DFT results

Task: estimate the r2SCAN+rVV10 result for the reaction NH3 → NH2* + H* on bare Mo(110) (1.12 nm² cell).
Answer: N–H separation at the saddle point for the bond that breaks 1.33 Å, minimum possible magnitude of the transition state's imaginary frequency 1333 cm⁻¹ and ZPE contribution to the energy of the transition state measured from the separated reactants -0.09 eV

Task: estimate the transition-state theory on optB88-vdW//r2SCAN+rVV10 result for the reaction Si-H* + Hf(NMe2)4 → Si-Hf(NMe2)3* + HNMe2 (Hf(NMe2)4 = tetrakis(dimethylamido)hafnium) at a full inhibitor layer of butylphosphonic acid (bound by BuPO3H2 + H* → PC4H10O3* + H2; 5.1 per nm²), less one molecule per cell, on Si(100)-(2×1):H with one H per dimer atom (at a gas pressure of 10 Pa, in a 1.18 nm² simulation cell) (remark: not checked against measurements; a structure isn't fully relaxed; a surface atom is drawn up, over an unknown barrier; from a constrained structure, not a true saddle; its electronic state is in doubt; other bonds change too; with estimated vibrations).
Answer: common logarithm of the forward reaction rate coefficient (per second, from the adsorbed state) at 250 °C -55.7

Q: What does r2SCAN+rVV10 give for a gain peak (mostly the antisymmetric C-H stretch of CH3 bonded to Si) in the infrared difference spectrum (after less before, reacting groups only, field normal to the surface, 20 cm-1 line width) of the step SiH3CH3(g) → SiH2CH3* + H* (at two bonded surface atoms (bare Ge and bare Ge)) on otherwise H-terminated Ge(110) (supercell cross-section 1.4 nm²) (remark: the product may have lower forms)?
A: The harmonic vibrational frequency is 3102 cm⁻¹.

Q: What does scalar-relativistic CCSD(T) give for the Ni + Zr system (two neutral atoms in free space) (lowest-energy state found, with respect to the isolated atoms) (remark: not checked against measurements)?
A: The V(r = 0.7 Å) is 538.4 eV, the V(r = 0.8 Å) is 299.2 eV, the V(r = 1.2 Å) is 36.68 eV, the V(r = 1.3 Å) is 21.10 eV, the V(r = 1.4 Å) is 11.46 eV and the V(r = 1.5 Å) is 5.568 eV.

Q: What does r2SCAN give for a substitutional Si impurity at the Li site in ferroelectric LiNbO3 in R3c?
A: The number of singly occupied orbitals in the +3 charge state is 0.0 and the number of singly occupied orbitals in the +2 charge state is 1.

Task: estimate the rev-vdW-DF2 result for the reaction CH2NH* → CH2* + NH* on N-terminated ε-TaN(10-11) (remark: this method missed its lab check).
Answer: activation energy from the adsorbed reactant 1.38 eV and transition-state energy referenced to the vapor-phase reactant -1.95 eV

Q: What does r2SCAN+rVV10 give for the reaction Ru(tmm)(CO)3 → Ru(tmm)(CO)2* + CO (Ru(tmm)(CO)3 = tricarbonyl(trimethylenemethane)ruthenium) on TiN(111), with a full layer of F in the places of the next N (0.93 nm² cell) (remark: not checked against measurements)?
A: The net reaction energy with reactants and products at infinite separation is 1.36 eV.

Task: estimate the rev-vdW-DF2 result for C40 Si2V.
Answer: energy of a P6422 polymorph relative to this structure 0.000 eV per atom

Task: estimate the HSE06 at r2SCAN's lattice result for the vacancy-H pair (V_N–H_i) in GaN (defect charge +2, point group C3v) (remark: the H fills the vacancy).
Answer: mean H–Ga distance over 3 neighbors of the defect H atom in a 72-site cell with one k-point 2.100 Å

Task: estimate the HSE06 on r2SCAN geometries result for an In atom (bonded to 6 O at 2.10 to 2.23 Å) in amorphous indium gallium zinc oxide with an atomic ratio of In:Ga:Zn = 2:1:1 (defect-free, melt-quenched sample 4) (remark: such values missed their lab check, which had only other elements; a learned potential made the glass; the sign means little, as η is near 1).
Answer: quadrupole coupling constant C_Q of ¹¹⁵In -107 MHz

Task: estimate the ωB97M-V/SMD//B3LYP-D4 result for the third intermediate in the aqueous cleavage of the Si-N bond of Si(NH2)2F-NHSiH3 (a cluster model of silicon nitride) by F⁻ (4 further explicit waters, etchant at 1 mol/L, associative path; at this point: adduct).
Answer: WBI of the Si–N bond to the leaving group 0.59, IAO partial charge of the central Si 1.80 e, charge of the departing N atom in the intrinsic atomic orbital basis -1.16 e and Wiberg bond order of the new Si–O bond 0.56

Task: estimate the ωB97M-V/C-PCM//B3LYP-D4 result for the reaction of CH3C(O)OOH with GeHF(GeH3)2 in water to give CH3COOH and GeF(OH)(GeH3)2 (non-ionized species at 1 mol·L⁻¹ in pure water, solvent not modeled explicitly) (remark: checked against only a few measurements).
Answer: reaction Gibbs energy ΔrG at 25 °C -370.1 kJ mol⁻¹

Task: estimate the ωB97X-D3(BJ) result for gaseous BeBr2⁺ (doublet, cation of: beryllium dibromide).
Answer: distance from the Be centre to the nearest ligand Br atom 1.900 Å, center-to-ligand d_max(Be–Br) 2.086 Å and Br–Be–Br valence angle 180 deg

Q: What does PBE0-D3(BJ)//ωB97X-D3(BJ) give for the dipolar dissociation (DD) channel e⁻ + RuH2(PF3)2 → H⁻ + [RuH(PF3)2]⁺ + e⁻ (gas phase) (remark: not checked against measurements)?
A: The thermochemical threshold Eth(0 K) is 9.41 eV.

Q: What does CCSD(T)//ωB97X-D3(BJ) give for the gas-phase dissociative ionization e⁻ + AlHMe → AlMe + H⁺ + 2 e⁻ (remark: not checked against measurements)?
A: The thermochemical threshold Eth(0 K) is 15.53 eV.

Task: estimate the LDA result for a parallel bilayer of WS2 on MoS2 sliding from AbA BcB to AbA CaC stacking (stacking listed bottom to top, anions in uppercase, layers strained to a common in-plane lattice constant) (remark: not checked against measurements; the LDA lacks long-range dispersion).
Answer: Eb per unit area between layers stacked AbA CaC 12.56 meV/Å^2